DFT results

Within Boltzmann equation in r2SCAN+rVV10, GaInS₃ [Cmc2₁] is found to have a share of the lattice thermal conductivity that is tunnelling between modes at 300 K by the Boltzmann equation in r2SCAN of 2.00 %, a ratio of the best direction's lattice thermal conductivity to the worst's at 300 K by the Boltzmann equation in r2SCAN of 5.75, a lattice thermal conductivity in its worst direction at 300 K by the Boltzmann equation in r2SCAN of 1.43 W/(m K), a mean width of the phonons, as a share of their frequency, at 300 K by the Boltzmann equation in r2SCAN of 2.00 % and a mean lattice thermal conductivity in r2SCAN with dispersion forces at 300 K of 5.59 W/(m K).